Compound	Symmetry	Case	Method	Result	experimental value
LiCaSb	No. 62	-	HSE06	computed band gap 1.22 eV	-
KLiSnS2	No. 12	-	r2SCAN+SOC	valence spin splitting 0.00 meV; valence spin splitting coefficient α 0.00 eV Å; conduction spin splitting 0.00 meV; conduction spin splitting coefficient α 0.00 eV Å	-
CoRh6Pt	P4/mmm	-	r2SCAN	states at the Fermi level 1.06 per eV per atom	-
Tl5PuTe4	No. 12	-	r2SCAN+rVV10 shifted to the HSE06 gap	refractive index at long wavelengths 3.65; electronic permittivity 13.3; refractive index at 589 nm 4.43; birefringence at long wavelengths 0.317; birefringence at 589 nm 0.181; onset of direct absorption at 1 per μm 1.00 eV	-
Sc4HfRu5	No. 123	-	r2SCAN	colour CIELAB (L*) 71; colour CIELAB (a*) -5; colour CIELAB (b*) 2; colour CIELAB (C*) 5	-
K6HgSe4	No. 186	-	r2SCAN+rVV10	energy of formation -1.19 eV/atom	-
La3GaN	No. 74	-	r2SCAN+rVV10	interband ε2 (0.5 eV) 3.8; interband ε2 (0.75 eV) 23; interband ε2 (1 eV) 26; interband ε2 (1.25 eV) 35; interband ε2 (1.5 eV) 32; interband ε2 (2 eV) 18	-
Sr3Ag4Al4	No. 217	-	r2SCAN	absorption of a small sphere in water (400 to 700 nm) 21 μm²/μm³; absorption of a small sphere in water (700 to 1350 nm) 5.3 μm²/μm³	-
tetragonal KSbF6	No. 132	-	r2SCAN	elastic constant (C11) 31.6 GPa; elastic constant (C12) 20.2 GPa; elastic constant (C13) 16.3 GPa; elastic constant (C33) 28.6 GPa; elastic constant (C44) 0.1 GPa; elastic constant (C66) 9.4 GPa	-
HfZr2NbZn8	No. 160	-	r2SCAN	net moment 0.00 μB/atom	-
SrN2	P42/mnm	-	HSE06	sizes of the largest moments within atomic spheres (N) 0.29 μB	-
Rb2OsCl4F2	No. 139	Os-189 Mossbauer data	r2SCAN+rVV10	isomer shift against a source of ¹⁸⁹Ir (Os) 0.94 mm/s	-
Rb2Na2ZrTe4	No. 21	-	r2SCAN+SOC	valence spin splitting 7 meV; valence spin splitting coefficient α 0.15 eV Å; conduction spin splitting 0.00 meV; conduction spin splitting coefficient α 0.10 eV Å	-
Y5Au4Ga	P4/mmm	-	r2SCAN	width of hyperbolic range 0.00 eV; mean interband ε2 from 800 to 2500 nm 37	-
Au3SnBi2	Cmcm	-	r2SCAN+rVV10	colour CIELAB (L*) 85; colour CIELAB (a*) 0.00; colour CIELAB (b*) 3; colour CIELAB (C*) 3	-
L12 CrPd3	-	-	r2SCAN	plasma frequency 4.79 eV; rms Fermi velocity 3.19 ×10⁵ m/s; resistivity times mean free path 7.82 ×10⁻¹⁶ Ω m²	-
La2IrPd	Amm2	-	r2SCAN	nearest neighbours (La–Ir) 2.96 Å; nearest neighbours (Ir–Pd) 2.97 Å	-
AuF4	Fdd2	-	r2SCAN	hole mass (along b) 5.8 m_e; hole mass (along a) 7.9 m_e; hole mass (along c) 9.7 m_e	-
CaLaRh	P3m1	-	r2SCAN+rVV10	unscreened plasma energy of free electrons 1.85 eV; lowest plasmon 10.38 eV; plasmonic quality −ε1/ε2 at 633 nm 0.07; sunlight absorbed by an opaque piece 46 %; daylight through a 10 nm film 30 %; width of hyperbolic range 0.00 eV	-
cubic Mg2Ge	-	-	r2SCAN	electron density of states mass 0.58 m_e; effective density of conduction states at 300 K 1.1e+19 per cm³; distance to the next conduction band 0.51 eV; hole mass 0.36 m_e; hole density of states mass 1.8 m_e; effective density of valence states at 300 K 6.1e+19 per cm³	hole mass = 0.31 m_e (CaF2 type, two degenerate upper valence bands, single value)
Sr6CaZr(BO3)6	R-3	-	HSE06	computed band gap 6.09 eV	-
Sr2LaFe3O9	No. 164	-	r2SCAN+U	electron mass (in the ab plane) 0.19 m_e; electron mass (along c) 10 m_e	-
Rb4CuGe2O7	No. 2	-	r2SCAN shifted to the HSE06 gap	refractive index at long wavelengths 1.60; electronic permittivity 2.56; refractive index at 589 nm 1.62; birefringence at long wavelengths 0.074; birefringence at 589 nm 0.084; Abbe number 45	-
SrYAuSe3	No. 63	-	r2SCAN+rVV10	volume 25.0 Å³/atom	-